formula & space group & case & functional & remark & result \\
\hline
lanthanum nickel germanide LaNiGe$_{2}$ & #63 & (010) slab & PET-MAD (on structures that it relaxed, not DFT) & - & activation energy for dissociative chemisorption of H$_{2}$(g) (ML potential energies and geometries) 0.31 eV \\
zirconium tin carbide Zr$_{3}$Sn$_{2}$C$_{2}$ & #164 & (0001) slab & PET-MAD (on structures that it relaxed, not DFT) & - & activation energy for dissociative chemisorption of H$_{2}$(g) (ML potential energies and geometries) 0.58 eV; ΔE‡(H$_{2}$* dissociation, MLIP//MLIP) 0.77 eV \\
yttrium thorium phosphide YThP$_{2}$ & #166 & (10$\bar{1}$4) slab & PET-MAD (on structures that it relaxed, not DFT) & - & activation energy for dissociative chemisorption of H$_{2}$(g) (ML potential energies and geometries) 0.82 eV \\
(001)-oriented intermetallic Ti$_{2}$Nb$_{2}$CuZn surface & #51 & - & PET-MAD, on structures that it relaxed and DFT didn't & on (001), nearest to Cu & activation energy for dissociative chemisorption of H$_{2}$(g) (ML potential energies and geometries) 0.16 eV; transition-state energy for H$_{2}$ dissociation (MLIP energies and geometries) 0.16 eV; co-adsorption energy of neighbouring H$_{2}$ fragments from a machine-learning interatomic potential at its own optimised geometries -1.30 eV \\
actinium platinum silicide AcPt$_{2}$Si$_{2}$ & #129 & (112) slab & PET-MAD, on structures that it relaxed and DFT didn't & on (112), nearest to Pt & activation energy for dissociative chemisorption of H$_{2}$(g) (ML potential energies and geometries) 0.14 eV; ΔE‡(H$_{2}$* dissociation, MLIP//MLIP) 0.32 eV; transition-state energy for H$_{2}$ dissociation (MLIP energies and geometries) 0.14 eV; co-adsorption energy of neighbouring H$_{2}$ fragments from a machine-learning interatomic potential at its own optimised geometries -0.47 eV \\
(001)-oriented Hf$_{2}$Ge$_{3}$Sb surface & #63 & - & PET-MAD, on structures that it relaxed and DFT didn't & on (001), with the saddle 0.01 eV below the gas & activation energy for dissociative chemisorption of H$_{2}$(g) (ML potential energies and geometries) 0.00 eV \\
(001)-oriented intermetallic V$_{3}$Zn$_{2}$Al$_{7}$ surface & #123 & - & PET-MAD (on structures that it relaxed, not DFT) & - & activation energy for dissociative chemisorption of H$_{2}$(g) (ML potential energies and geometries) 0.00 eV; ΔE‡(H$_{2}$* dissociation, MLIP//MLIP) 0.27 eV \\
(010)-oriented MoAlB MAB phase surface & - & - & PET-MAD (on structures that it relaxed, not DFT) & - & activation energy for dissociative chemisorption of H$_{2}$(g) (ML potential energies and geometries) 0.27 eV \\
(0001)-oriented Ti$_{2}$SnC MAX phase surface & #194 & - & PET-MAD (on structures that it relaxed, not DFT) & - & activation energy for dissociative chemisorption of H$_{2}$(g) (ML potential energies and geometries) 0.00 eV \\